{"compound": "tetragonal O4PrV", "space_group": "I41/amd", "method": "the study of doping limits (r2SCAN, against HSE06's band edges)", "n-type doping limit (E_CBM − EF) [eV]": -1.144}
{"compound": "GeTe6Ti", "space_group": "C2/m", "method": "the study of doping limits (r2SCAN+rVV10, against HSE06's band edges)", "n-type doping limit (E_CBM − EF) [eV]": -0.06, "EF − EV at the p-type doping limit [eV]": -0.34}
{"compound": "Ag3AsS4", "space_group": "Pmn21", "method": "the study of doping limits (r2SCAN, against HSE06's band edges)", "n-type doping limit (E_CBM − EF) [eV]": 0.38}
{"compound": "weberite-type Dy3O7Ta", "space_group": "C2221", "method": "the study of doping limits (r2SCAN, against HSE06's band edges)", "n-type doping limit (E_CBM − EF) [eV]": 1.02, "EF − EV at the p-type doping limit [eV]": 1.27}
{"compound": "CuGeInSe4", "space_group": "I-4", "method": "the study of doping limits (r2SCAN, against HSE06's band edges)", "n-type doping limit (E_CBM − EF) [eV]": 0.51, "EF − EV at the p-type doping limit [eV]": 0.30}
{"compound": "CeO4Sr2", "space_group": "Pbam", "method": "the study of doping limits (r2SCAN, against HSE06's band edges)", "n-type doping limit (E_CBM − EF) [eV]": 0.00, "EF − EV at the p-type doping limit [eV]": 1.18}
{"compound": "Ca2HoO6Ta", "space_group": "P21/c", "method": "the study of doping limits (r2SCAN, against HSE06's band edges)", "n-type doping limit (E_CBM − EF) [eV]": 1.22, "EF − EV at the p-type doping limit [eV]": 2.03}
{"compound": "ordered Mg0.5Hg0.5Te0.5Se0.5", "space_group": "R3m", "method": "the study of doping limits (r2SCAN+rVV10, against HSE06's band edges)", "n-type doping limit (E_CBM − EF) [eV]": 0.08, "EF − EV at the p-type doping limit [eV]": -0.46}
{"compound": "Cu2GeHgSe2Te2", "space_group": "C2", "method": "the study of doping limits (r2SCAN+rVV10, against HSE06's band edges)", "n-type doping limit (E_CBM − EF) [eV]": 0.02, "EF − EV at the p-type doping limit [eV]": -0.13}
{"compound": "N3Sr2Ta", "space_group": "C2/c", "method": "the study of doping limits (r2SCAN, against HSE06's band edges)", "n-type doping limit (E_CBM − EF) [eV]": -0.21}
{"compound": "Ag2GeO3", "space_group": "P212121", "method": "the study of doping limits (r2SCAN, against HSE06's band edges)", "n-type doping limit (E_CBM − EF) [eV]": -0.41, "EF − EV at the p-type doping limit [eV]": -0.36}
{"compound": "Ti2Sn3O10", "space_group": "Cmm2", "method": "the study of doping limits (r2SCAN, against HSE06's band edges)", "n-type doping limit (E_CBM − EF) [eV]": -0.13, "EF − EV at the p-type doping limit [eV]": 1.43}
{"compound": "Ca9O2Pb3", "space_group": "P-3m1", "method": "the study of doping limits (r2SCAN, against HSE06's band edges)", "n-type doping limit (E_CBM − EF) [eV]": -0.16, "EF − EV at the p-type doping limit [eV]": -0.41}
{"compound": "N6O14Pd", "space_group": "P21/c", "method": "the study of doping limits (r2SCAN+rVV10, against HSE06's band edges)", "n-type doping limit (E_CBM − EF) [eV]": 1.881}
{"compound": "ordered CdGeSb0.5As1.5", "space_group": "C2", "method": "the study of doping limits (r2SCAN+rVV10, against HSE06's band edges)", "n-type doping limit (E_CBM − EF) [eV]": -0.43, "EF − EV at the p-type doping limit [eV]": -0.32, "lower of the n-type and p-type doping limits [eV]": -0.43}
{"compound": "LiMoO4Rb", "space_group": "Cc", "method": "the study of doping limits (r2SCAN+rVV10, against HSE06's band edges)", "n-type doping limit (E_CBM − EF) [eV]": 0.88}